Calculated properties

With PBEsol, we obtain for ordered Sc0.5Al0.5N (P4/mmm) (uniaxial [110] strain of -0.5%) a bulk elastic modulus of 229 GPa.

With PET-OMAD-S (machine-learned potential), we obtain for zinc blende CdS a bulk elastic modulus of 60 GPa. Experimentally, CdS (P63mc) has a bulk modulus of 62 GPa.

With PET-OMat-S (machine-learned potential), we obtain for Hf2NbCN2 (P-3m1) a bulk elastic modulus of 255 GPa.

With SevenNet-l3i5 (machine-learned potential), we obtain for O4SiTi (Cmmm) a bulk elastic modulus of 222 GPa.

With PBEsol, we obtain for hcp Al a bulk elastic modulus of 78 GPa. When Al (Fm-3m) is measured, the bulk modulus is 75 GPa (293 K).

With LDA, we obtain for KNbO2 (P6_3/mmc) a bulk elastic modulus of 169 GPa.

With PBEsol, we obtain for rock salt ScSe (Fm-3m) a bulk elastic modulus of 91 GPa.

Calculations on body-centered cubic V with PBEsol yield a bulk elastic modulus of 198 GPa. In experiments on it, the bulk modulus is 161.9 GPa (isothermal).